Formula & Space group & Case & Functional & Zero-phonon line (ZPL) for electron capture at q = 0 [eV] & Relaxation energy E$_{rel}$ (electron capture, initial charge 0) [eV] & Mean phonon energy of the q → q − 1 electron-capture transition with q = 0 [meV] & Huang–Rhys factor (lower bound) for electron capture in the 0 charge state & Classical barrier height E$_{b}$ for radiationless electron capture at defect charge 0 [eV] & E$_{em}$ (radiative e⁻ capture, initial charge 0) [eV] \\
\hline
Sn3F8 & P21/c & S on F's site, site 4e at 0.31 0.04 0.14 & r2SCAN+rVV10 with HSE06 band edges & 2.82 & 1.23 & 44 & 28.1 & 0.51 & 1.59 \\